First-principles data

One Ar atom in amorphous MgSiO3 network (at one cell's bottleneck, in a ring of 2 Mg, 4 Si and 6 O atoms, centred 1.75 Å from the nearest atom of the undisturbed glass, closest contact Ar to O 2.41 Å) was studied in r²SCAN+rVV10 (remark: not checked against measurements; a learned potential made the glass), where its permeation energy barrier ΔE_perm (top of the easiest pathway through the glass, with the free gas as zero) equals 3.40 eV, its diffusion barrier (highest point on the lowest-barrier path through the glass, relative to the lowest-energy site) equals 2.71 eV and its ZPE correction to the permeation barrier equals 0.03 eV.
Within PBE0-D3(BJ) on r²SCAN+rVV10 geometries, one Ar atom in amorphous ZrSiO4 network (at one cell's bottleneck, in a ring of 1 Zr, 6 Si and 7 O atoms, centred 1.68 Å from the nearest atom of the undisturbed glass, closest contact Ar to O 2.60 Å) (remark: not checked against measurements; a learned potential made the glass) is found to have a permeation energy barrier ΔE_perm (top of the easiest pathway through the glass, with the free gas as zero) of 2.31 eV and a diffusion barrier (highest point on the lowest-barrier path through the glass, relative to the lowest-energy site) of 2.34 eV.
One NH3 molecule in amorphous Si40O70 (SiOₓ, x = 1.75) (at one cell's bottleneck, in a ring of 8 Si and 8 O atoms, centred 2.12 Å from the nearest atom of the undisturbed glass, closest contact H to O 2.26 Å) was studied in r²SCAN+rVV10 (remark: not checked against measurements; the glass is a bond-switching model), where its permeation energy barrier ΔE_perm (top of the easiest pathway through the glass, with the free gas as zero) equals 0.60 eV, its diffusion barrier (highest point on the lowest-barrier path through the glass, relative to the lowest-energy site) equals 1.29 eV and its ZPE correction to the permeation barrier equals 0.11 eV.
One H2 molecule in amorphous GeSe2 network (at one cell's bottleneck, in a ring of 10 Ge and 10 Se atoms, centred 2.5 Å from the nearest atom of the undisturbed glass, closest contact H to Se 2.54 Å) was studied in PBE0-D3(BJ) on r²SCAN+rVV10 geometries (remark: not checked against measurements; a learned potential made the glass), where its permeation energy barrier ΔE_perm (top of the easiest pathway through the glass, with the free gas as zero) equals 0.12 eV and its diffusion barrier (highest point on the lowest-barrier path through the glass, relative to the lowest-energy site) equals 0.27 eV.
One Ar atom in amorphous Y2Si2O7 (at one cell's bottleneck, in a ring of 3 Y, 2 Si and 5 O atoms, centred 1.37 Å from the nearest atom of the undisturbed glass, closest contact Ar to O 2.49 Å) was studied in r²SCAN+rVV10 (remark: not checked against measurements; a learned potential made the glass; bonds of the glass change), where its permeation energy barrier ΔE_perm (top of the easiest pathway through the glass, with the free gas as zero) equals 3.86 eV, its diffusion barrier (highest point on the lowest-barrier path through the glass, relative to the lowest-energy site) equals 3.16 eV and its ZPE correction to the permeation barrier equals 0.03 eV.
Within rev-vdW-DF2 on r²SCAN+rVV10 geometries, one Ne atom in amorphous Ta2O5 network (at one cell's bottleneck, in a ring of 5 Ta and 5 O atoms, centred 1.79 Å from the nearest atom of the undisturbed glass, closest contact Ne to O 2.19 Å) (remark: not checked against measurements; a learned potential made the glass) is found to have a permeation energy barrier ΔE_perm (top of the easiest pathway through the glass, with the free gas as zero) of 2.15 eV and a diffusion barrier (highest point on the lowest-barrier path through the glass, relative to the lowest-energy site) of 2.00 eV.
One triplet O2 molecule in amorphous TiO2 was studied in PBE0-D3(BJ) on r²SCAN+rVV10 geometries (remark: not checked against measurements; a learned potential made the glass; the search can miss sites where the gas takes an electron or reacts; in some cells what the saddle joins is unconfirmed, or the gas is partly an ion, which semilocal DFT favours, or some of the gas's spin passes to the glass, or the barrier is only a lower bound for its path, or a lower path may be missing, or the top is approximate, as no saddle converged), where its permeation energy barrier ΔE_perm (top of the easiest pathway through the glass, with the free gas as zero), median value for 5 cells equals 3.91 eV and its median Ea for diffusion (highest transition state on the easiest route through the glass vs. the most stable site, n = 5 cells) equals 2.82 eV.
One Kr atom in amorphous GeS2 (at one cell's bottleneck, centred 2.36 Å from the nearest atom of the undisturbed glass, closest contact Kr to S 3.19 Å) was studied in r²SCAN+rVV10 (remark: not checked against measurements; a learned potential made the glass; what the saddle joins is unconfirmed; the barrier is only a lower bound for its path), where its permeation energy barrier ΔE_perm (top of the easiest pathway through the glass, with the free gas as zero) equals 0.81 eV, its diffusion barrier (highest point on the lowest-barrier path through the glass, relative to the lowest-energy site) equals 1.01 eV and its ZPE correction to the permeation barrier equals 0.01 eV.
One HF molecule in amorphous As2Se3 network (single-cell bottleneck, center-to-nearest-atom distance 1.81 Å in the pristine glass, closest approach 2.14 Å between H and Se) was studied in r²SCAN on r²SCAN+rVV10 geometries (remark: not checked against measurements; a learned potential made the glass; a lower path may be missing), where its permeation energy barrier ΔE_perm (top of the easiest pathway through the glass, with the free gas as zero) equals 0.38 eV and its diffusion barrier (highest point on the lowest-barrier path through the glass, relative to the lowest-energy site) equals 0.74 eV.
One HF molecule in amorphous GeO2 network (at one cell's bottleneck, in a ring of 11 Ge and 11 O atoms, centred 2.02 Å from the nearest atom of the undisturbed glass, closest contact H to O 1.41 Å) was studied in rev-vdW-DF2 on r²SCAN+rVV10 geometries (remark: not checked against measurements; a learned potential made the glass), where its permeation energy barrier ΔE_perm (top of the easiest pathway through the glass, with the free gas as zero) equals 0.41 eV and its diffusion barrier (highest point on the lowest-barrier path through the glass, relative to the lowest-energy site) equals 0.91 eV.
One H2 molecule in amorphous Hf2Si2O5N2 network (at one cell's bottleneck, in a ring of 3 Hf, 4 Si, 3 N and 4 O atoms, centred 1.86 Å from the nearest atom of the undisturbed glass, closest contact H to O 2.13 Å) was studied in PBE0-D3(BJ) on r²SCAN+rVV10 geometries (remark: not checked against measurements; a learned potential made the glass), where its permeation energy barrier ΔE_perm (top of the easiest pathway through the glass, with the free gas as zero) equals 0.68 eV and its diffusion barrier (highest point on the lowest-barrier path through the glass, relative to the lowest-energy site) equals 0.81 eV.
One H2O molecule in B-doped silica glass with B/Si = 4/15 (simulated as Si30B8O72) (at one cell's bottleneck, in a ring of 8 Si, 2 B and 10 O atoms, centred 2.24 Å from the nearest atom of the undisturbed glass, closest contact H to O 2.07 Å) was studied in r²SCAN on r²SCAN+rVV10 geometries (remark: not checked against measurements; the glass is a bond-switching model), where its permeation energy barrier ΔE_perm (top of the easiest pathway through the glass, with the free gas as zero) equals 0.00 eV and its diffusion barrier (highest point on the lowest-barrier path through the glass, relative to the lowest-energy site) equals 0.39 eV.
Within r²SCAN+rVV10, one He atom in amorphous Sc2O3 (at one cell's bottleneck, in a ring of 3 Sc and 3 O atoms, centred 1.82 Å from the nearest atom of the undisturbed glass, closest contact He to Sc 1.92 Å) (remark: not checked against measurements; a learned potential made the glass) is found to have a permeation energy barrier ΔE_perm (top of the easiest pathway through the glass, with the free gas as zero) of 1.68 eV, a diffusion barrier (highest point on the lowest-barrier path through the glass, relative to the lowest-energy site) of 1.44 eV and a ZPE correction to the permeation barrier of 0.10 eV.
Within PBE0-D3(BJ) on r²SCAN+rVV10 geometries, one Ar atom in amorphous Zr2Al2O7 (at one cell's bottleneck, in a ring of 1 Al, 4 Zr and 5 O atoms, centred 1.73 Å from the nearest atom of the undisturbed glass, closest contact Ar to O 2.38 Å) (remark: not checked against measurements; a learned potential made the glass; bonds of the glass change; a lower path may be missing) is found to have a permeation energy barrier ΔE_perm (top of the easiest pathway through the glass, with the free gas as zero) of 5.20 eV and a diffusion barrier (highest point on the lowest-barrier path through the glass, relative to the lowest-energy site) of 3.88 eV.
One Xe atom in H-containing amorphous SiBCN (8 at.% H, simulated as Si28B24N54C8H10) (single-cell bottleneck, center-to-nearest-atom distance 1.73 Å in the pristine glass, closest approach 2.35 Å between Xe and H) was studied in r²SCAN on r²SCAN+rVV10 geometries (remark: not checked against measurements; the glass is a bond-switching model; bonds of the glass change; what the saddle joins is unconfirmed; a structure isn't fully relaxed; the barrier is only a lower bound for its path; one of the path's saddles is unconfirmed, so the barrier may be too low), where its permeation energy barrier ΔE_perm (top of the easiest pathway through the glass, with the free gas as zero) equals 6.52 eV.
Within r²SCAN on r²SCAN+rVV10 geometries, one NH3 molecule in amorphous Si44O66 (SiOₓ, x = 1.5) (at one cell's bottleneck, in a ring of 9 Si and 6 O atoms, centred 1.85 Å from the nearest atom of the undisturbed glass, closest contact H to O 1.90 Å) (remark: not checked against measurements; the glass is a bond-switching model; for the intact gas, which may also react with the glass) is found to have a permeation energy barrier ΔE_perm (top of the easiest pathway through the glass, with the free gas as zero) of 1.07 eV and a diffusion barrier (highest point on the lowest-barrier path through the glass, relative to the lowest-energy site) of 1.47 eV.